Within DFT-PBE, Mn3FePd3Ni [Imm2] (-3% uniaxial strain along [100]) (remark: not the ground state) is found to have a net moment of 2.00 μB/atom.
tetragonal Mn3AgN [P-4m2] ((001) in-plane biaxial strain of -2%) was studied in DFT-PBEsol, where its net moment equals 0.00 μB/atom.
spinel CoRh2O4 (external pressure of 4 GPa) was studied in DFT-PBE, where its net moment equals 0.43 μB/atom.
When Co (Fm-3m) is measured, the saturation moment per atom is 1.7 μB (fcc, approximate value). cubic Co [Fm-3m] was studied in AM05, where its net moment equals 1.63 μB/atom.
Within DFT-PBEsol, monoclinic Pt5CoSi2Ge [Pm] is found to have a net moment of 0.06 μB/atom.
Within DFT-PBE, Cr6PSb5 [R32] is found to have a net moment of 1.17 μB/atom.
Within DFT-PBEsol, YScMn2O6 [P-3m1] (remark: not the ground state) is found to have a net moment of 0.80 μB/atom.
cubic MgCoCr4O8 [F-43m] was studied in PBE+U, where its net moment equals 0.64 μB/atom.
tetragonal CoZnTe2 [P-4m2] (+3% equibiaxial strain in (001), other strain components zero) was studied in DFT-PBEsol, where its net moment equals 0.00 μB/atom.
Within DFT-PBEsol, CsMnP [P4/nmm] (spins ferromagnetic) is found to have a net moment of 0.55 μB/atom.
hexagonal Fe3GeS4O [P-6m2] ((0001) in-plane biaxial strain of +2.4%) was studied in SCAN, where its net moment equals 1.32 μB/atom.
trigonal Nb2VCN2 [P-3m1] was studied in SCAN, where its net moment equals 0.32 μB/atom.